DFT results

With N12, we obtain for Ba<sub>2</sub>Cd<sub>2</sub>Sb<sub>2</sub>O (I4/mmm) a mean atomic volume of 28.4 Å³/atom.